## amorphous In-Ga-Zn-O (In:Ga:Zn = 4:1:1), O atom (bonded to 3 In; 3.58 Å from the defect) at an O vacancy (charge +2; the missing O was bonded to 4 In; nearest metals In at 2.2 Å, In at 2.4 Å, In at 2.5 Å, In at 2.7 Å and In at 3.6 Å)
DFT-r2SCAN results
remark: not checked against measurements; a learned potential made the glass; without the cell's charged background, about 0.2 eV higher per unit of positive charge; with the core hole its sign may differ
initial-state O 1s binding-energy shift (relative to its element's mean in the defect-free film): 0.00 eV
initial-state O 1s binding-energy shift (relative to the same atom without the defect): 0.19 eV

## amorphous Ga-Zn oxide (Ga:Zn = 1:1), O atom (bonded to 2 Ga and 2 Zn; 3.14 Å from the defect) at an O vacancy with one H 2.5 Å away (charge -1; as H on metal; the missing O was bonded to 1 Ga and 2 Zn; the metals nearest to the vacant site are Ga at 1.6 Å, Zn at 1.7 Å, Zn at 2.2 Å, Ga at 2.9 Å and Ga at 3.3 Å)
DFT-r2SCAN results
remark: not checked against measurements; a learned potential made the glass; metals trap two of the electrons; without the cell's charged background, about 0.2 eV higher per unit of positive charge; with the core hole its sign may differ
initial-state O 1s binding-energy shift (relative to its element's mean in the defect-free film): -0.14 eV
initial-state O 1s binding-energy shift (relative to the same atom without the defect): -0.22 eV

## amorphous In-Ga-Zn-O (In:Ga:Zn = 2:1:3), O atom (bonded to 1 In and 3 Zn; to 4 Zn without the defect; 2.13 Å from the defect) at interstitial H (charge -1; as H on metal; nearest metals Zn at 1.5 Å, Zn at 1.8 Å, Zn at 1.9 Å, Zn at 2.9 Å and Zn at 3.4 Å)
DFT-r2SCAN results
remark: not checked against measurements; a learned potential made the glass; usually not the lowest form at this charge; includes a lasting rearrangement of the glass; without the cell's charged background, about 0.2 eV higher per unit of positive charge; with the core hole its sign may differ
initial-state O 1s binding-energy shift (relative to its element's mean in the defect-free film): -0.43 eV
initial-state O 1s binding-energy shift (relative to the same atom without the defect): -0.53 eV

## amorphous ternary oxide containing gallium and zinc in a mole ratio of 1 to 5, O atom (bonded to 4 Zn; 3.66 Å from the defect) at an O vacancy with one H 2.3 Å away (charge -1; as H on metal; the missing O was bonded to 1 Ga and 3 Zn; the metals nearest to the vacant site are Zn at 1.3 Å, Ga at 1.5 Å, Zn at 2.0 Å, Zn at 2.4 Å and Zn at 3.5 Å)
DFT-r2SCAN results
remark: not checked against measurements; a learned potential made the glass; metals trap two of the electrons, and in HSE06 such forms are almost never as stable as charge +1; without the cell's charged background, about 0.2 eV higher per unit of positive charge; with the core hole its sign may differ
initial-state O 1s binding-energy shift (relative to its element's mean in the defect-free film): -0.03 eV
initial-state O 1s binding-energy shift (relative to the same atom without the defect): 0.13 eV

## amorphous ternary oxide containing indium and gallium in a mole ratio of 1 to 5, O atom (bonded to 3 Ga; 3.18 Å from the defect) at an O vacancy (charge 0; the missing O was bonded to 3 Ga; nearest metals Ga at 1.4 Å, Ga at 1.7 Å, Ga at 2.1 Å, Ga at 3.1 Å and Ga at 3.6 Å)
DFT-r2SCAN results
remark: not checked against measurements; a learned potential made the glass; with the core hole its sign may differ
initial-state O 1s binding-energy shift (relative to its element's mean in the defect-free film): -0.23 eV
initial-state O 1s binding-energy shift (relative to the same atom without the defect): -0.22 eV

## amorphous In-Ga-Zn oxide (In:Ga:Zn = 1:4:1), O atom (bonded to 2 Ga and 2 Zn; 2.97 Å from the defect) at interstitial H (charge +1; as a hydroxyl; nearest metals Ga at 2.3 Å, Ga at 2.4 Å, Zn at 2.5 Å, Zn at 2.6 Å and Ga at 3.1 Å)
DFT-r2SCAN results
remark: not checked against measurements; a learned potential made the glass; without the cell's charged background, about 0.2 eV higher per unit of positive charge; with the core hole its sign may differ
initial-state O 1s binding-energy shift (relative to its element's mean in the defect-free film): 0.51 eV
initial-state O 1s binding-energy shift (relative to the same atom without the defect): 0.23 eV

## amorphous In-Ga-Zn-O (In:Ga:Zn = 5:1:6), O atom (bonded to 2 In and 1 Zn; 3.71 Å from the defect) at interstitial H (charge +1; as a hydroxyl; nearest metals Zn at 2.4 Å, Zn at 2.4 Å, In at 2.6 Å, Ga at 2.7 Å and In at 2.9 Å)
DFT-r2SCAN results
remark: not checked against measurements; a learned potential made the glass; without the cell's charged background, about 0.2 eV higher per unit of positive charge; with the core hole its sign may differ
initial-state O 1s binding-energy shift (relative to its element's mean in the defect-free film): 0.04 eV
initial-state O 1s binding-energy shift (relative to the same atom without the defect): 0.10 eV

## amorphous In-Ga-Zn-O (In:Ga:Zn = 3:1:1), O atom (bonded to 3 In; to 4 In without the defect; 1.47 Å from the defect) at an O vacancy (charge +2; the missing O was bonded to 4 In; nearest metals In at 2.2 Å, In at 2.5 Å, In at 2.6 Å, In at 2.7 Å and In at 3.1 Å)
DFT-r2SCAN results
remark: not checked against measurements; a learned potential made the glass; without the cell's charged background, about 0.2 eV higher per unit of positive charge; with the core hole its sign may differ
initial-state O 1s binding-energy shift (relative to its element's mean in the defect-free film): 0.57 eV
initial-state O 1s binding-energy shift (relative to the same atom without the defect): -0.31 eV

## amorphous ternary oxide containing indium and zinc in a mole ratio of 5 to 1, O atom (bonded to 3 In and 1 Zn; 2.59 Å from the defect) at an O vacancy holding one H (charge +1; as H on metal; the missing O was bonded to 2 In and 1 Zn; nearest metals Zn at 1.9 Å, In at 2.2 Å, In at 2.6 Å, Zn at 2.7 Å and In at 3.3 Å)
DFT-r2SCAN results
remark: not checked against measurements; a learned potential made the glass; includes a lasting rearrangement of the glass; without the cell's charged background, about 0.2 eV higher per unit of positive charge; with the core hole its sign may differ
initial-state O 1s binding-energy shift (relative to its element's mean in the defect-free film): 0.38 eV
initial-state O 1s binding-energy shift (relative to the same atom without the defect): 0.15 eV

## amorphous Ga2O3, O atom (bonded to 3 Ga; 2.95 Å from the defect) at interstitial H (charge -1; as H on metal; nearest metals Ga at 1.6 Å, Ga at 2.0 Å, Ga at 3.1 Å, Ga at 3.6 Å and Ga at 3.6 Å)
DFT-r2SCAN results
remark: not checked against measurements; a learned potential made the glass; usually not the lowest form at this charge; without the cell's charged background, about 0.2 eV higher per unit of positive charge; with the core hole its sign may differ
initial-state O 1s binding-energy shift (relative to its element's mean in the defect-free film): -0.11 eV
initial-state O 1s binding-energy shift (relative to the same atom without the defect): -0.03 eV

## amorphous ternary oxide containing indium and zinc in a mole ratio of 1 to 3, O atom (bonded to 4 Zn; 3.05 Å from the defect) at interstitial H (charge +1; as a hydroxyl; nearest metals Zn at 2.3 Å, Zn at 2.5 Å, In at 2.6 Å, In at 2.9 Å and Zn at 2.9 Å)
DFT-r2SCAN results
remark: not checked against measurements; a learned potential made the glass; includes a lasting rearrangement of the glass; without the cell's charged background, about 0.2 eV higher per unit of positive charge; with the core hole its sign may differ
initial-state O 1s binding-energy shift (relative to its element's mean in the defect-free film): -0.05 eV
initial-state O 1s binding-energy shift (relative to the same atom without the defect): 0.06 eV

## amorphous Ga-Zn oxide (Ga:Zn = 1:2), O atom (bonded to 2 Ga and 1 Zn; 3.92 Å from the defect) at interstitial H (charge -1; as a hydroxyl; nearest metals Zn at 2.4 Å, Zn at 2.5 Å, Zn at 2.6 Å, Zn at 2.6 Å and Ga at 3.2 Å)
DFT-r2SCAN results
remark: not checked against measurements; a learned potential made the glass; metals trap two of the electrons, and in HSE06 such forms are almost never as stable as charge +1; includes a lasting rearrangement of the glass; without the cell's charged background, about 0.2 eV higher per unit of positive charge; with the core hole its sign may differ
initial-state O 1s binding-energy shift (relative to its element's mean in the defect-free film): 0.18 eV
initial-state O 1s binding-energy shift (relative to the same atom without the defect): 0.12 eV

## amorphous In-Ga oxide (In:Ga = 1:2), O atom (bonded to 3 In and 1 Ga; 3.18 Å from the defect) at interstitial H (charge -1; as H on metal; nearest metals Ga at 1.6 Å, Ga at 2.0 Å, Ga at 2.9 Å, Ga at 3.0 Å and In at 3.1 Å)
DFT-r2SCAN results
remark: not checked against measurements; a learned potential made the glass; usually not the lowest form at this charge; without the cell's charged background, about 0.2 eV higher per unit of positive charge; with the core hole its sign may differ
initial-state O 1s binding-energy shift (relative to its element's mean in the defect-free film): -0.31 eV
initial-state O 1s binding-energy shift (relative to the same atom without the defect): -0.08 eV

## amorphous ternary oxide containing gallium and zinc in a mole ratio of 2 to 1, O atom (bonded to 3 Ga; 2.35 Å from the defect) at interstitial H (charge -1; as a hydroxyl; nearest metals Ga at 2.5 Å, Ga at 2.5 Å, Ga at 2.6 Å, Ga at 3.0 Å and Ga at 3.1 Å)
DFT-r2SCAN results
remark: not checked against measurements; a learned potential made the glass; metals trap two of the electrons; includes a lasting rearrangement of the glass; without the cell's charged background, about 0.2 eV higher per unit of positive charge; with the core hole its sign may differ
initial-state O 1s binding-energy shift (relative to its element's mean in the defect-free film): 0.18 eV
initial-state O 1s binding-energy shift (relative to the same atom without the defect): -0.44 eV

## amorphous In-Ga-Zn-O (In:Ga:Zn = 2:3:1), O atom (bonded to 2 Ga and 2 Zn; 3.00 Å from the defect) at an O vacancy with one H 2.0 Å away (charge -1; as H on metal; the missing O was bonded to 1 In and 2 Ga; the metals nearest to the vacant site are In at 1.5 Å, Ga at 2.0 Å, Ga at 2.6 Å, Zn at 3.3 Å and Ga at 3.4 Å)
DFT-r2SCAN results
remark: not checked against measurements; a learned potential made the glass; it may ionize in a larger cell; metals trap two of the electrons, and in HSE06 such forms are almost never as stable as charge +1; without the cell's charged background, about 0.2 eV higher per unit of positive charge; with the core hole its sign may differ
initial-state O 1s binding-energy shift (relative to its element's mean in the defect-free film): 0.10 eV
initial-state O 1s binding-energy shift (relative to the same atom without the defect): 0.00 eV

## amorphous In-Ga-Zn oxide (In:Ga:Zn = 2:1:2), O atom (bonded to 3 In and 1 Ga; 3.10 Å from the defect) at an O vacancy holding one H (charge +1; as H on metal; the missing O was bonded to 2 In and 1 Ga; nearest metals In at 2.0 Å, Ga at 2.0 Å, In at 2.1 Å, Ga at 3.2 Å and Zn at 3.6 Å)
DFT-r2SCAN results
remark: not checked against measurements; a learned potential made the glass; includes a lasting rearrangement of the glass; without the cell's charged background, about 0.2 eV higher per unit of positive charge; with the core hole its sign may differ
initial-state O 1s binding-energy shift (relative to its element's mean in the defect-free film): 0.15 eV
initial-state O 1s binding-energy shift (relative to the same atom without the defect): 0.10 eV

## amorphous Ga-Zn oxide (Ga:Zn = 5:1), O atom (bonded to 3 Ga; 2.68 Å from the defect) at interstitial H (charge +1; as a hydroxyl; nearest metals Ga at 2.4 Å, Zn at 2.5 Å, Zn at 2.5 Å, Ga at 2.6 Å and Ga at 2.8 Å)
DFT-r2SCAN results
remark: not checked against measurements; a learned potential made the glass; without the cell's charged background, about 0.2 eV higher per unit of positive charge; with the core hole its sign may differ
initial-state O 1s binding-energy shift (relative to its element's mean in the defect-free film): 0.09 eV
initial-state O 1s binding-energy shift (relative to the same atom without the defect): 0.21 eV

## InGaZnO4 in the amorphous state, O atom (bonded to 2 In and 1 Ga; 2.86 Å from the defect) at an O vacancy with one H 4.1 Å away (charge -1; as H on metal; the missing O was bonded to 2 Ga and 1 Zn; the metals nearest to the vacant site are In at 2.0 Å, In at 2.1 Å, In at 2.4 Å, Ga at 2.8 Å and Ga at 3.5 Å)
DFT-r2SCAN results
remark: not checked against measurements; a learned potential made the glass; it may ionize in a larger cell; metals trap two of the electrons, and in HSE06 such forms are almost never as stable as charge +1; without the cell's charged background, about 0.2 eV higher per unit of positive charge; with the core hole its sign may differ
initial-state O 1s binding-energy shift (relative to its element's mean in the defect-free film): -0.58 eV
initial-state O 1s binding-energy shift (relative to the same atom without the defect): -0.06 eV

## amorphous In-Ga oxide (In:Ga = 1:1), O atom (bonded to 1 In and 2 Ga; 2.68 Å from the defect) at an O vacancy holding one H (charge -1; as H on metal; the missing O was bonded to 3 In and 1 Ga; nearest metals Ga at 1.5 Å, In at 2.4 Å, In at 2.4 Å, In at 2.5 Å and Ga at 3.6 Å)
DFT-r2SCAN results
remark: not checked against measurements; a learned potential made the glass; it may ionize in a larger cell; metals trap two of the electrons, and in HSE06 such forms are almost never as stable as charge +1; without the cell's charged background, about 0.2 eV higher per unit of positive charge; with the core hole its sign may differ
initial-state O 1s binding-energy shift (relative to its element's mean in the defect-free film): 0.16 eV
initial-state O 1s binding-energy shift (relative to the same atom without the defect): -0.24 eV

## amorphous In2O3, O atom (neighbours In at 2.11 Å (which has 6 O), In at 2.21 Å (5 O), In at 2.29 Å (5 O), In at 2.38 Å (4 O); 2.97 Å from the defect) at an O vacancy holding one H (charge -1; as H on metal; the missing O was bonded to 4 In; nearest metals In at 1.9 Å, In at 2.2 Å, In at 2.4 Å, In at 2.4 Å and In at 3.4 Å)
DFT-r2SCAN results
remark: not checked against measurements; a learned potential made the glass; it may ionize in a larger cell; metals trap two of the electrons, and in HSE06 such forms are almost never as stable as charge +1; includes a lasting rearrangement of the glass; without the cell's charged background, about 0.2 eV higher per unit of positive charge; with the core hole its sign may differ
initial-state O 1s binding-energy shift (relative to its element's mean in the defect-free film): -0.08 eV
initial-state O 1s binding-energy shift (relative to the same atom without the defect): -0.22 eV

## amorphous ternary oxide containing indium and zinc in a mole ratio of 1 to 2, O atom (bonded to 2 In and 2 Zn; 3.38 Å from the defect) at interstitial H (charge -1; as a hydroxyl; nearest metals Zn at 2.3 Å, Zn at 2.4 Å, In at 2.8 Å, Zn at 3.0 Å and In at 3.0 Å)
DFT-r2SCAN results
remark: not checked against measurements; a learned potential made the glass; it may ionize in a larger cell; metals trap two of the electrons, and in HSE06 such forms are almost never as stable as charge +1; without the cell's charged background, about 0.2 eV higher per unit of positive charge; with the core hole its sign may differ
initial-state O 1s binding-energy shift (relative to its element's mean in the defect-free film): 0.24 eV
initial-state O 1s binding-energy shift (relative to the same atom without the defect): 0.10 eV

## amorphous In-Ga-Zn-O (In:Ga:Zn = 1:3:6), O atom (bonded to 1 In, 1 Ga and 1 Zn; 3.81 Å from the defect) at an O vacancy (charge 0; the missing O was bonded to 3 In and 1 Zn; nearest metals In at 2.0 Å, Zn at 2.4 Å, In at 2.5 Å, In at 2.5 Å and In at 3.0 Å)
DFT-r2SCAN results
remark: not checked against measurements; a learned potential made the glass; it may ionize in a larger cell; with the core hole its sign may differ
initial-state O 1s binding-energy shift (relative to its element's mean in the defect-free film): 0.10 eV
initial-state O 1s binding-energy shift (relative to the same atom without the defect): -0.15 eV

## amorphous ternary oxide containing indium and zinc in a mole ratio of 1 to 5, O atom (bonded to 4 Zn; 2.66 Å from the defect) at interstitial H (charge -1; as a hydroxyl; nearest metals Zn at 2.4 Å, Zn at 2.4 Å, Zn at 2.5 Å, Zn at 2.6 Å and Zn at 2.6 Å)
DFT-r2SCAN results
remark: not checked against measurements; a learned potential made the glass; it may ionize in a larger cell; metals trap two of the electrons, and in HSE06 such forms are almost never as stable as charge +1; includes a lasting rearrangement of the glass; without the cell's charged background, about 0.2 eV higher per unit of positive charge; with the core hole its sign may differ
initial-state O 1s binding-energy shift (relative to its element's mean in the defect-free film): -0.07 eV
initial-state O 1s binding-energy shift (relative to the same atom without the defect): 0.00 eV

## amorphous ternary oxide containing indium and gallium in a mole ratio of 3 to 1, O atom (bonded to 1 In and 2 Ga; 3.74 Å from the defect) at interstitial H (charge +1; as a hydroxyl; nearest metals Ga at 2.2 Å, In at 2.6 Å, In at 3.0 Å, Ga at 3.1 Å and In at 3.2 Å)
DFT-r2SCAN results
remark: not checked against measurements; a learned potential made the glass; without the cell's charged background, about 0.2 eV higher per unit of positive charge; with the core hole its sign may differ
initial-state O 1s binding-energy shift (relative to its element's mean in the defect-free film): 0.33 eV
initial-state O 1s binding-energy shift (relative to the same atom without the defect): 0.00 eV

## amorphous In-Ga-Zn-O (In:Ga:Zn = 3:2:1), O atom (neighbours Ga at 1.90 Å (which has 4 O), Ga at 1.93 Å (4 O), Ga at 2.21 Å (5 O), In at 2.22 Å (6 O)), defect-free, quenched sample 4
DFT-r2SCAN results
remark: not checked against measurements; a learned potential made the glass
initial-state O 1s binding-energy shift (relative to its element's mean in the defect-free film): 0.58 eV

## amorphous ternary oxide containing indium and gallium in a mole ratio of 2 to 1, O atom (bonded to 2 In and 1 Ga; 3.91 Å from the defect) at an O vacancy holding two H (charge +2; as one H on metal and a hydroxyl; the missing O was bonded to 1 In and 2 Ga; nearest metals Ga at 2.0 Å, Ga at 2.1 Å, In at 2.4 Å, In at 3.0 Å and Ga at 3.7 Å)
DFT-r2SCAN results
remark: not checked against measurements; a learned potential made the glass; without the cell's charged background, about 0.2 eV higher per unit of positive charge; with the core hole its sign may differ
initial-state O 1s binding-energy shift (relative to its element's mean in the defect-free film): -0.31 eV
initial-state O 1s binding-energy shift (relative to the same atom without the defect): -0.10 eV

## amorphous ternary oxide containing indium and zinc in a mole ratio of 1 to 1, O atom (bonded to 4 In; 3.35 Å from the defect) at interstitial H (charge -1; as H on metal; nearest metals Zn at 1.6 Å, Zn at 1.7 Å, In at 3.3 Å, Zn at 3.5 Å and In at 3.6 Å)
DFT-r2SCAN results
remark: not checked against measurements; a learned potential made the glass; usually not the lowest form at this charge; without the cell's charged background, about 0.2 eV higher per unit of positive charge; with the core hole its sign may differ
initial-state O 1s binding-energy shift (relative to its element's mean in the defect-free film): -0.46 eV
initial-state O 1s binding-energy shift (relative to the same atom without the defect): -0.02 eV

## amorphous ternary oxide containing indium and zinc in a mole ratio of 2 to 1, O atom (bonded to 2 In and 2 Zn; 2.93 Å from the defect) at an O vacancy holding two H (charge +2; as one H on metal and a hydroxyl; the missing O was bonded to 4 In; nearest metals In at 2.1 Å, In at 2.3 Å, In at 2.3 Å, In at 2.7 Å and Zn at 3.7 Å)
DFT-r2SCAN results
remark: not checked against measurements; a learned potential made the glass; without the cell's charged background, about 0.2 eV higher per unit of positive charge; with the core hole its sign may differ
initial-state O 1s binding-energy shift (relative to its element's mean in the defect-free film): -0.01 eV
initial-state O 1s binding-energy shift (relative to the same atom without the defect): 0.21 eV

## amorphous In-Ga-Zn oxide (In:Ga:Zn = 1:2:1), O atom (bonded to 2 Ga and 1 Zn; 2.42 Å from the defect) at interstitial H (charge -1; as a hydroxyl; nearest metals Zn at 2.3 Å, Zn at 2.4 Å, Ga at 2.6 Å, Zn at 2.8 Å and Ga at 3.1 Å)
DFT-r2SCAN results
remark: not checked against measurements; a learned potential made the glass; metals trap two of the electrons, and in HSE06 such forms are almost never as stable as charge +1; without the cell's charged background, about 0.2 eV higher per unit of positive charge; with the core hole its sign may differ
initial-state O 1s binding-energy shift (relative to its element's mean in the defect-free film): -0.25 eV
initial-state O 1s binding-energy shift (relative to the same atom without the defect): -0.31 eV

## amorphous In-Ga-Zn-O (In:Ga:Zn = 2:1:1), O atom (neighbours In at 2.07 Å (which has 5 O), In at 2.23 Å (6 O), In at 2.27 Å (6 O), In at 2.39 Å (5 O); 2.26 Å from the defect) at an O vacancy (charge +2; the missing O was bonded to 3 In and 1 Ga; nearest metals In at 2.2 Å, In at 2.3 Å, Ga at 2.4 Å, In at 2.5 Å and In at 3.3 Å)
DFT-r2SCAN results
remark: not checked against measurements; a learned potential made the glass; without the cell's charged background, about 0.2 eV higher per unit of positive charge; with the core hole its sign may differ
initial-state O 1s binding-energy shift (relative to its element's mean in the defect-free film): 0.49 eV
initial-state O 1s binding-energy shift (relative to the same atom without the defect): 0.75 eV

## amorphous In-Ga-Zn-O (In:Ga:Zn = 10:1:1), O atom (bonded to 3 In; 2.68 Å from the defect) at an O vacancy holding one H (charge -1; as H on metal; the missing O was bonded to 3 In; nearest metals In at 1.8 Å, In at 2.2 Å, In at 2.2 Å, In at 2.9 Å and In at 3.6 Å)
DFT-r2SCAN results
remark: not checked against measurements; a learned potential made the glass; it may ionize in a larger cell; metals trap two of the electrons, and in HSE06 such forms are almost never as stable as charge +1; without the cell's charged background, about 0.2 eV higher per unit of positive charge; with the core hole its sign may differ
initial-state O 1s binding-energy shift (relative to its element's mean in the defect-free film): -0.04 eV
initial-state O 1s binding-energy shift (relative to the same atom without the defect): -0.13 eV

## amorphous In-Ga-Zn-O (In:Ga:Zn = 1:3:2), O atom (bonded to 1 In, 1 Ga and 1 Zn; 3.74 Å from the defect) at interstitial H (charge -1; as H on metal; nearest metals Ga at 1.8 Å, In at 1.9 Å, Ga at 3.1 Å, Ga at 3.3 Å and Ga at 3.3 Å)
DFT-r2SCAN results
remark: not checked against measurements; a learned potential made the glass; usually not the lowest form at this charge; includes a lasting rearrangement of the glass; without the cell's charged background, about 0.2 eV higher per unit of positive charge; with the core hole its sign may differ
initial-state O 1s binding-energy shift (relative to its element's mean in the defect-free film): -0.40 eV
initial-state O 1s binding-energy shift (relative to the same atom without the defect): 0.01 eV